Simulation summary

Formula  Symmetry  System  Method  Result  measured
Cu2BeGeS4  I-4  -  HSE06  calculated E<sub>g</sub> 2.36 eV  -
InSb<sub>3</sub>S<sub>6</sub>  Cmc2<sub>1</sub>, no. 36  -  Boltzmann equation in r²SCAN+rVV10  mean relative phonon linewidth at 300 K (dispersion-corrected r2SCAN) 17.1 %  -
Na<sub>4</sub>WO<sub>5</sub>  P-1, no. 2  -  r²SCAN  D<sub>calc</sub> 4.98 g/cm^3; energy relative to the most stable decomposition products -131 meV/atom; E<sub>coh</sub> 4.82 eV/atom  -
BaAgP  P6<sub>3</sub>/mmc, no. 194  -  r²SCAN+rVV10  highest principal lattice thermal conductivity (LTC) at 300 K from an r2SCAN phonon BTE calculation 4.35 W/m-K  -
Cu<sub>2</sub>ZnSiSe<sub>3</sub>S  P1, no. 1  temperature: 900, bands: hse06, carriers: holes, doping: 19  AMSET without the carriers' screening of phonons (r²SCAN's bands fitted to HSE06's, with spin-orbit coupling)  μ<sub>h</sub> (AMSET, 900 K) 11 cm² V⁻¹ s⁻¹; AMSET hole mobility along the second-best axis at 900 K 9 cm² V⁻¹ s⁻¹; POP share of the total hole scattering rate at 900 K (pure crystal) 94 %; 1/τ<sub>POP</sub> (holes, pure crystal, 900 K) 152.3 per ps; AMSET-calculated mobility at 900 K for a hole concentration of 10¹⁹ cm⁻³ 9 cm² V⁻¹ s⁻¹; AMSET electrical conductivity at 900 K for a hole concentration of 10¹⁹ cm⁻³ 14 S/cm  -
FeCo<sub>2</sub>B  Pnma, no. 62  -  r²SCAN  mean interband contribution to Im ε between 800 and 2500 nm 50.8; average C<sub>abs</sub>/V of a small sphere in water (λ = 700–1350 nm) 3.9 μm² per μm³; average C<sub>abs</sub>/V of a small sphere in water (λ = 400–700 nm) 13.2 μm² per μm³  -
ZnInAlS<sub>4</sub>  I-4, no. 82  -  r²SCAN  net magnetic moment μ 0.00 μB/atom  -
TbCo4Ga  Cmmm  -  r²SCAN  heat of formation -0.24 eV/atom  -
HfSBr  Pmmn, no. 59  -  r²SCAN+rVV10  D<sub>calc</sub> 6.84 g/cm^3; energy relative to the most stable decomposition products 23 meV/atom; E<sub>coh</sub> 5.42 eV/atom; N(E<sub>F</sub>) 0.33 per eV per atom  -
Ca3ZnS4  P-43m  -  r²SCAN  modulus of elasticity in shear 9 GPa; Young's modulus E 26 GPa  -
Tm<sub>6</sub>Ni<sub>2</sub>Ge  Immm, no. 71  -  r²SCAN  D<sub>calc</sub> 9.68 g/cm^3; N(E<sub>F</sub>) 0.81 per eV per atom  -
Mg<sub>2</sub>ZnS<sub>3</sub>  Cc, no. 9  -  TASK  calculated E<sub>g</sub>,dir^TASK − E<sub>g</sub>,fund^TASK 0.00 eV  -
chalcopyrite CuAlS<sub>2</sub>  -  temperature: 300, mass of: Cu, mass: 30.4  Boltzmann equation in r²SCAN, with Cu's mass set to 30.4  average lattice thermal conductivity at 300 K (BTE, r2SCAN) with the atomic mass of one element changed 11.54 W/m-K; maximum directional κ<sub>L</sub> at 300 K from the r2SCAN phonon Boltzmann transport equation with one element's mass modified 11.89 W/m-K; smallest principal component of the lattice thermal conductivity tensor at 300 K from the Boltzmann transport equation with r²SCAN and a modified mass for one element 11.36 W/m-K; κ<sub>L</sub>,max/κ<sub>L</sub>,min at 300 K (r²SCAN, BTE, mass of one element modified) 1.05; orientationally averaged lattice thermal conductivity κ<sub>l</sub> at 300 K with monoisotopic elements and mass substitution on one species (Peierls–Boltzmann equation, r2SCAN) 11.57 W/m-K; average phonon linewidth-to-frequency ratio at 300 K from the r2SCAN Boltzmann transport equation with the mass of one element modified 1.95 %  -
YbPd  Pm-3m  (110) surface  r²SCAN  E<sub>surf</sub> 0.96 J m⁻²  -
V<sub>6</sub>AlSn  Pm-3, no. 200  -  time-dependent r²SCAN  position of the main maximum of −Im(1/ε) in TD-DFT 19.0 eV  -
CuMn<sub>2</sub>O<sub>5</sub>  C2/c, no. 15  -  r²SCAN+U with the gap of HSE06, with independent particles  extinction coefficient k of the film at 365 nm 0.62; n (film, λ = 365 nm) 3.31  -
Lu2Zr2O7  C2/m  -  PBE0  volume per atom 15.8 Å^3/atom  -
Sc3In  Pm-3m  -  r²SCAN  modulus of elasticity in shear 44 GPa; Young's modulus E 107 GPa  -
SrCu3Sn4O12  Im-3  -  r²SCAN+U  heat of formation -1.76 eV/atom  -
spinel ZnSc<sub>2</sub>O<sub>4</sub>  -  (111) face  r²SCAN+rVV10  E<sub>surf</sub> 1.75 J m⁻²  -
CaCd(CO<sub>3</sub>)<sub>2</sub>  R-3, no. 148  -  r²SCAN  net magnetic moment μ 0.00 μB/atom  -
Y<sub>2</sub>Ga<sub>3</sub>  Cmcm, no. 63  -  G0W0@r²SCAN  inelastic lifetime τ of 2 eV electrons in the G0W0 approximation 6.2 fs; G0W0 electron inelastic mean free path at 2 eV 2.7 nm; G0W0 electron inelastic mean free path at 5 eV 0.66 nm; τ<sub>h</sub> at 2 eV (G₀W₀) 3.2 fs; hole λ<sub>inel</sub> (2 eV, G₀W₀) 1.4 nm  -
SrSnO<sub>3</sub>  R-3, no. 148  -  r²SCAN  calculated E<sub>g</sub> 3.53 eV  SrSnO3 (perovskite, Pnma): optical gap 4.06 eV
GdThAs<sub>2</sub>  R-3m, no. 166  -  r²SCAN  heat of formation -1.69 eV/atom  -
GaV<sub>3</sub>O<sub>9</sub>  C2/c, no. 15  -  r²SCAN+U  optical dielectric constant 3.81; minimum optical vibrational frequency 39 cm⁻¹; max. Gamma-point phonon frequency (incl. LO/TO splitting) 1055 cm⁻¹; highest principal index of refraction 1.98; maximum principal value of the vanadium Born effective charge tensor 5.10 e  -
Sr<sub>3</sub>SnN<sub>3</sub>  R-3, no. 148  -  G0W0@r²SCAN (with r²SCAN's spin-orbit coupling added)  calculated E<sub>g</sub>^dir (G0W0+SOC) 1.61 eV; calculated energy of the minimum direct gap above E<sub>g</sub> in G₀W₀ with SO coupling 0.41 eV  -
B1 AlN  -  -  HSE06  heat of formation -1.37 eV/atom  AlN (hexagonal, P63mc): formation enthalpy -318 kJ/mol (298 K)
alpha-GeS  -  (100) face  r²SCAN+D3  E<sub>surf</sub> 0.25 J m⁻²  -
K2NiF4-type Ba<sub>2</sub>ZrS<sub>4</sub>  -  -  r²SCAN  D<sub>calc</sub> 4.16 g/cm^3; energy relative to the most stable decomposition products -4 meV/atom  -
YBC  C2/m, no. 12  (401) face  r²SCAN  electron work function 3.47 eV  -
ScCu<sub>3</sub>Al<sub>2</sub>  P6<sub>3</sub>/mmc, no. 194  (10-14) face  r²SCAN  electron work function 4.06 eV  -
YPS  Pnma  -  r²SCAN  net magnetic moment μ 0.00 μB/atom  -